Simulation summary

Task: estimate the r2SCAN+rVV10 result for partially F-substituted Ge(100)-(2×1):H (one H per dimer atom, 1.6 H nm⁻² exchanged for F) (cell area 1.28 nm²) (remark: from a provisional projection).
Answer: mean F-Ge ICOHP (added F bonded to 1 Ge) -6.69 eV and mean F-Ge bond order ICOBI (added F bonded to 1 Ge) 0.66